Computed values

According to PET-OMAD-S (machine-learned potential), V4Si3Ge (space group R3) has a volume of 13 Å³/atom.

According to r²SCAN+D3(BJ), Al2S3 (space group C2/m) has a mean distance from the Al site to its 4 nearest neighbours of 2.258 Å.

According to HSE06, trigonal MgYAu2Cd2 (space group P-3m1, no. 164) has a lowest optical phonon at the zone centre (negative if imaginary) of 48.55 cm⁻¹.

According to PBEsol, monoclinic K2CdBr4 (space group C2/m, no. 12) has a mean electron effective mass of 0.32 m_e.

According to HSE06, ScPS (space group P4/nmm) (remark: doubtful) has a lowest optical phonon at the zone centre (negative if imaginary) of -400.7 cm⁻¹.

According to PBEsol, tetragonal TiTa2 (space group I4/mmm, no. 139) has a resistivity times mean free path, ρλ (in the basal plane) of 4.174 10⁻¹⁶ Ω m² and a resistivity times mean free path, ρλ (along c) of 5.574 10⁻¹⁶ Ω m².

At the rSCAN level, cubic Li2CdIn (space group F-43m, no. 216) (lattice parameters set to Li2IrIn values) shows a calculated band gap of 0.0 eV.

According to PBEsol, hexagonal BaPdAs (space group P-6m2, no. 187) has a density of states within about 0.2 eV of the Fermi level of 0.680 states/eV per atom, a mean Fermi velocity of 4.132 10⁵ m/s, a Drude plasma energy (mean over directions) of 4.270 eV, a Drude plasma energy (in the basal plane) of 5.135 eV, a Drude plasma energy (along c) of 1.397 eV and a resistivity times mean free path, ρλ (mean over directions) of 17.04 10⁻¹⁶ Ω m².

At the PET-OMAD-S (machine-learned potential) level, Ir2Rh2Cu (space group Cm) (at 20 GPa) (remark: without LO-TO splitting) shows a highest zone-center phonon frequency of 261 cm-1.

According to PBEsol, YInGa2N4 (space group I-4) (-3.6% biaxial strain in the (001) plane, other dimensions held) has an energy relative to the unstrained cell of 40.20 meV/atom and a mean in-plane stress, positive in tension of -14.03 GPa.

At the LDA level, BaNb2O6 (space group C2/m) shows a mean electron effective mass of 0.99 m_e.

According to RS-DDH, Li3Sb (space group Fm-3m) (+2.4% shear strain between [110] and [001]) has a calculated band gap of 1.2 eV. When unstrained Li3Sb (β, Fm-3m) is measured, the band gap is 1.25 eV.